Calculated properties

1. BeGa2N4Si (110) (space group I-42m): r2SCAN γ_surf 2.27 J m⁻²